Computed values

- LaSr2SbO6 (C2/m): evGW0@r²SCAN calculated smallest direct gap 6.394 eV
- In2Zn (I4/mcm): HSE12s+SOC density of states within about 0.2 eV of the Fermi level 0.375 states/eV per atom
- MgCdHgS3 (Imm2): HSE06 calculated band gap 2.07 eV
- LuHAt2 (P6_3/mmc): PET-MAD-S 1.6+D3(BJ) (machine-learned potential) bulk modulus 34 GPa
- GaAl3S4Se2 (Cm), with the lattice vectors of Al3InS4Se2: SevenNet-0 (machine-learned potential) (remark: without LO-TO splitting) highest zone-center phonon 427 cm⁻¹
- Ag5Mg (F-43m): r²SCAN-L volume 19.2 Å³ per atom
- L12 AuAg3 (Pm-3m): LDA (remark: doubtful) density of states within about 0.2 eV of the Fermi level 0.312 states/eV per atom, mean Fermi velocity 10.62 10⁵ m/s
- CaSn3Te4 (Pm-3m): LDA formation energy -0.62 eV per atom
- TiMo3C2N2 (I4/mmm): PBEsol density of states within about 0.2 eV of the Fermi level 0.592 states/eV per atom
- Al3NiRu2 (P-3m1): HSE06 volume 12.6 Å³ per atom
- PdAg2F3Br (Amm2): HSE06 calculated band gap 1.99 eV
- Rh2Sb (Fm-3m): r²SCAN formation energy -0.37 eV per atom
- L21 InPd2Zr: LDA density of states within about 0.2 eV of the Fermi level 0.648 states/eV per atom, mean Fermi velocity 4.156 10⁵ m/s
- BiPd4Zr3As3 (I222): PBEsol volume 20.9 Å³ per atom
- CdAgPdHf (F-43m): PBEsol+SOC volume 17.5 Å³ per atom
- ordered Si0.3Ge0.7 (R3m): LDA hole mass (harmonic mean over directions) 0.106 m_e
- Ga3B2NAs4 (R3m): HISS calculated band gap 0.00 eV
- Au2RbCs3As2 (Pm), with the lattice vectors of Cs3RbAu2Sb2: revM11 calculated band gap 4.72 eV
- Hf4Pt3NiGe4 (R3m): AM05 calculated smallest direct gap 1.313 eV
- Au3Pd (Fmmm): r²SCAN+SOC density of states within about 0.4 eV of the Fermi level 0.316 states/eV per atom
- Cu4K4SeS3 (Imm2): r²SCAN volume 22.1 Å³ per atom
- RhCu2Ga (P4/mmm), +3% uniaxial strain along [110], other dimensions held: PBEsol density of states within about 0.2 eV of the Fermi level 0.245 states/eV per atom, mean Fermi velocity 6.305 10⁵ m/s, energy relative to the unstrained cell 10.68 meV/atom, uniaxial stress, positive in tension 8.581 GPa
- Cs2La2SSe3 (P3m1), -0.75% biaxial strain in the (0001) plane: PBEsol static dielectric constant 12.6
- ZnBe2Hg2MgS6 (Cm): HSE06 (remark: doubtful: it includes the strain energy of another functional's geometry) energy of mixing from MgHg2Zn3S6 and MgHg2Be3S6 in the Cm structure 4.001 meV/atom